PET-MAD-S 1.6 (machine-learned potential) predicts that a P-on-S substitution (P_{S}) in 2H-tantalum disulphide (P63/mmc) (1 in every 16 substituted) (remark: doubtful: it includes the strain energy of another functional's geometry) has a substitutional energy of 2.05 eV.

PBEsol predicts that an Y-on-La substitution (Y_{La}) (site 3 of 4) in La9InAl2 (P4/mmm) (1 in every 18 substituted) has a substitutional energy of 0.09 eV.

rev-vdW-DF2 gives Zr substituting for V in Ti2V2GeSi (P4mm) (1 in 8) (remark: doubtful: it includes the strain energy of another functional's geometry) a substitutional energy of 0.80 eV.

r²SCAN predicts that a Pt-on-Pd substitution (Pt_{Pd}) (site 2 of 4) in WPd9Zn2 (P4/mmm) (1 in every 36 substituted) has a substitutional energy of -0.08 eV.

PET-OMAD-S (machine-learned potential) gives a Te-on-S substitution (Te_{S}) in ordered PbS0.25Se0.75 (P-1) (1 in every 4 substituted) a substitutional energy of 0.47 eV.

PBEsol predicts that a Mn-on-Pd substitution (Mn_{Pd}) in Pd2In3 (P-3m1) (1 in every 12 substituted) has a substitutional energy of 1.87 eV.

MACE-MPA-0 (machine-learned potential) predicts that a Se-on-P substitution (Se_{P}) in In5P2AsSb2 (Cm) (1 in every 6 substituted) has a substitutional energy of -0.39 eV.

MACE-MPA-0 (machine-learned potential) predicts that a Ru-on-In substitution (Ru_{In}) in ZB indium monophosphide (1 in every 16 substituted) has a substitutional energy of 1.07 eV.

r2SCAN+SOC gives a Zn-on-Ga substitution (Zn_{Ga}) in Ca4Ag2InGa (R-3m) (1 in every 4 substituted) (remark: doubtful: it includes the strain energy of another functional's geometry) a substitutional energy of 0.53 eV.

PBEsol gives a B-on-Si substitution (B_{Si}) (site 2 of 2) in HfSiC2 (P63mc) (1 in every 12 substituted) a substitutional energy of 3.33 eV.

PBEsol gives Mn substituting for In (site 2 of 2) in monoclinic InVO4 (C2/m) (1 in 4) a substitutional energy of 0.52 eV.

PBEsol predicts that a Sc-on-La substitution (Sc_{La}) in La2NiGa8 (Cmmm) (1 in every 6 substituted) has a substitutional energy of 0.05 eV.

r²SCAN gives a Zn-on-Ga substitution (Zn_{Ga}) (site 3 of 3) in Ga3Al3P4As2 (Cm) (1 in every 9 substituted) a substitutional energy of 1.00 eV.

r²SCAN gives Cd substituting for Mg (site 2 of 5) in Mg14InSn (P4/mmm) (1 in 28) a substitutional energy of -0.28 eV.

PBEsol gives a Co-on-Mn substitution (Co_{Mn}) in MnNi3 (P63/mmc) (1 in every 6 substituted) a substitutional energy of 0.15 eV.

HSE06 predicts that a Hf-on-Sc substitution (Hf_{Sc}) in ScAgZn2 (Fm-3m) (1 in every 8 substituted) (remark: doubtful: it includes the strain energy of another functional's geometry) has a substitutional energy of 0.77 eV.

BEEF-vdW predicts that a Ge-on-Si substitution (Ge_{Si}) in CaNi3Si2 (P6/mmm) (1 in every 12 substituted) (remark: doubtful: it includes the strain energy of another functional's geometry) has a substitutional energy of 0.46 eV.

PBEsol predicts that a Sb-on-Bi substitution (Sb_{Bi}) in Zr4Bi3 (I-43d) (1 in every 12 substituted) has a substitutional energy of -0.82 eV.

r2SCAN+rVV10 gives a S-on-As substitution (S_{As}) (site 3 of 5) in In4Al4As5Sb3 (Cm) (1 in every 10 substituted) (remark: doubtful: it includes the strain energy of another functional's geometry) a substitutional energy of -0.11 eV.

r2SCAN+D3(BJ) gives a Te-on-I substitution (Te_{I}) in ZrIBr2 (Amm2) (1 in every 8 substituted) a substitutional energy of 0.56 eV.

PET-OMat-S (machine-learned potential) gives a Ti-on-Zr substitution (Ti_{Zr}) in Zr2Fe2In (P4/mbm) (1 in every 12 substituted) a substitutional energy of 0.32 eV.

PBEsol gives a Pb-on-Ta substitution (Pb_{Ta}) in Ba2LaTaO6 (C2/m) (1 in every 4 substituted) a substitutional energy of 9.21 eV.

HSE06 predicts that a Mn-on-Cu substitution (Mn_{Cu}) (site 1 of 2) in FrRbCu2Te2 (Cm) (1 in every 12 substituted) has a substitutional energy of 0.79 eV.

WC gives Si substituting for Al in Ta3Al2C (P4132) (1 in 8) (remark: doubtful: it includes the strain energy of another functional's geometry) a substitutional energy of 0.12 eV.